First-principles data

Q: What does vdW-DF-cx give for Rh at the Te position (Rh$_\text{Te}$) in β-tellurium trioxide (1 in every 8 substituted) (remark: doubtful: it includes the strain energy of another functional's geometry)?
A: The substitutional energy is 2.8 eV.

Task: estimate the GGA-PBEsol result for Zn at the Au position (Zn$_\text{Au}$) in alpha-AuTi (1 in every 16 substituted).
Answer: substitutional energy 0.5 eV

Task: estimate the GGA-PBEsol result for Hg substituting for Cd in CdZn3Se2Te2 [P3m1] (1 in 4).
Answer: substitutional energy 0.6 eV

Q: What does OFR2 give for In substituting for Ga in Ca2Mg3Ga [R-3m] (1 in 4) (remark: doubtful: it includes the strain energy of another functional's geometry)?
A: The substitutional energy is -0.3 eV.

Task: estimate the HSE06 result for B at the C position (B$_\text{C}$) (site 1 of 3) in rhombohedral V$_2$Nb$_2$C$_3$ [R3m, rhombohedral] (1 in every 12 substituted).
Answer: substitutional energy 0.4 eV

Task: estimate the PET-OMat-S (machine-learned potential) result for Al substituting for Si in Ti5Si2Bi [Fmmm] (1 in 8).
Answer: substitutional energy 1.4 eV

Q: What does r²SCAN+D3(BJ) give for As at the Se position (As$_\text{Se}$) (site 5 of 5) in trigonal Sn$_3$Zr$_2$S$_5$Se$_5$ [P3m1, trigonal] (1 in every 15 substituted) (remark: doubtful)?
A: The substitutional energy is 2.4 eV.

Q: What does MACE-MPA-0 (machine-learned potential) give for Lu at the Y position (Lu$_\text{Y}$) (next to 1 Pt, 2 S and 3 Se) in monoclinic PtY$_4$Se$_2$S [P2/m, monoclinic] (1 in every 16 substituted)?
A: The substitutional energy is 0.2 eV.

Task: estimate the GGA-PBEsol result for B at the N position (B$_\text{N}$) in tetragonal MoTaN [P4/nmm, tetragonal] (1 in every 8 substituted) (remark: doubtful).
Answer: substitutional energy 1.9 eV

Task: estimate the LDA result for Ni at the Zn position (Ni$_\text{Zn}$) (8-fold site) in orthorhombic Zn$_3$Ca$_5$ [Fmmm, orthorhombic] (1 in every 12 substituted) (remark: doubtful: it includes the strain energy of another functional's geometry).
Answer: substitutional energy 0.8 eV

Task: estimate the r²SCAN result for Ni substituting for Cu in Ba2IrCuO6 [Fm-3m] (1 in 4) (remark: doubtful).
Answer: substitutional energy -1.3 eV

Task: estimate the AM05 result for Pt at the Ni position (Pt$_\text{Ni}$) in cubic NiTi$_2$ [Fd-3m, cubic] (1 in every 8 substituted) (remark: doubtful: it includes the strain energy of another functional's geometry).
Answer: substitutional energy -1.2 eV

Task: estimate the r²SCAN+rVV10 result for Ni at the Cu position (Ni$_\text{Cu}$) (site 1 of 2) in enargite Cu$_3$AsS$_4$ (1 in every 12 substituted).
Answer: substitutional energy 0.3 eV

Q: What does PET-OMat-S (machine-learned potential) give for Ca at the Cu position (Ca$_\text{Cu}$) in wurtz-stannite HgCu$_2$SiS$_4$ (1 in every 8 substituted)?
A: The substitutional energy is -2.3 eV.

Q: What does PET-OMat-S (machine-learned potential) give for Sb substituting for Ti in Ti3AlC [C2/m] (1 in 21)?
A: The substitutional energy is 3.8 eV.

Task: estimate the MACE-MPA-0 (machine-learned potential) result for Si at the P position (Si$_\text{P}$) in orthorhombic Ga$_4$NPAs$_2$ [Pmm2, orthorhombic] (1 in every 4 substituted).
Answer: substitutional energy 1.3 eV

Q: What does PBEsol+D3(BJ)-ATM give for N at the O position (N$_\text{O}$) (next to 2 Sc and 1 W) in orthorhombic BiWSc$_2$O$_8$ [Cmmm, orthorhombic] (1 in every 16 substituted)?
A: The substitutional energy is 4.9 eV.

Q: What does PET-MAD-S 1.6 (machine-learned potential) give for Cl at the S position (Cl$_\text{S}$) (site 1 of 2) in orthorhombic Sc$_4$SeS$_3$ [Cmmm, orthorhombic] (1 in every 12 substituted)?
A: The substitutional energy is 1.8 eV.

Q: What does PET-OMat-S (machine-learned potential) give for As at the Se position (As$_\text{Se}$) (site 2 of 3) in orthorhombic Cd$_3$Se$_2$Te [Fdd2, orthorhombic] (1 in every 8 substituted)?
A: The substitutional energy is 1.7 eV.

Task: estimate the HSE06 result for Pt at a substitutional site (Pt$_\text{Sn}$) in α-tin [Fd-3m, cubic] (1 in every 32 substituted) (remark: doubtful: it includes the strain energy of another functional's geometry).
Answer: substitutional energy 0.7 eV

Q: What does r²SCAN give for the point defect Ti_Sc (next to 1 Co, 4 Rh, 6 Sc and 3 Zn) in rhombohedral Sc4Rh2CoZn intermetallic [R-3m] (1/16 substitution)?
A: The substitutional energy is 0.4 eV.

Task: estimate the GGA-PBEsol result for Sn at the Al position (Sn$_\text{Al}$) (site 1 of 2) in orthorhombic Al$_4$Ga$_3$P$_7$ [Imm2, orthorhombic] (1 in every 8 substituted).
Answer: substitutional energy 2.0 eV

Task: estimate the r²SCAN+SOC result for Al substituting for Ga in Ba2Pt5Ga4 [Fmmm] (1 in 12) (remark: doubtful: it includes the strain energy of another functional's geometry).
Answer: substitutional energy -0.3 eV

Q: What does SCAN+rVV10 give for P at the Se position (P$_\text{Se}$) in orthorhombic WSeTe [Pmmn, orthorhombic] (1 in every 8 substituted) (remark: doubtful: it includes the strain energy of another functional's geometry)?
A: The substitutional energy is 1.1 eV.

Q: What does GGA-PBEsol give for Zr at the Al position (Zr$_\text{Al}$) in D03-ordered triiron aluminide (1 in every 8 substituted)?
A: The substitutional energy is 1.0 eV.

Q: What does MS-PBEl give for Se at the Br position (Se$_\text{Br}$) in monoclinic ScIBr [P2$_1$/m, monoclinic] (1 in every 8 substituted) (remark: doubtful: it includes the strain energy of another functional's geometry)?
A: The substitutional energy is -0.9 eV.

Task: estimate the HSE06 result for B at the C position (B$_\text{C}$) in tetragonal KC [I4$_1$/acd, tetragonal] (1 in every 16 substituted).
Answer: substitutional energy 2.4 eV

Q: What does r²SCAN give for Se at the N position (Se$_\text{N}$) in cubic Zn$_2$Ta$_3$N [P4$_1$32, cubic] (1 in every 4 substituted)?
A: The substitutional energy is 4.5 eV.

Task: estimate the HSE06 result for Pt at the Pd position (Pt$_\text{Pd}$) in tetragonal Al$_5$PdZr [P4/mmm, tetragonal] (1 in every 4 substituted).
Answer: substitutional energy -0.7 eV

Q: What does r²SCAN+SOC give for Sc at the Zr position (Sc$_\text{Zr}$) in hexagonal WTiZr$_3$Si$_3$ [P-6c2, hexagonal] (1 in every 12 substituted)?
A: The substitutional energy is 0.0 eV.

Q: What does r²SCAN+rVV10 give for Ni at the Cu position (Ni$_\text{Cu}$) in monoclinic W$_2$CuYO$_8$ [P2/c, monoclinic] (1 in every 4 substituted)?
A: The substitutional energy is 0.2 eV.

Task: estimate the r²SCAN result for F substituting for C (site 3 of 5) in HfZr3MoC5 [R3m] (1 in 15).
Answer: substitutional energy -3.5 eV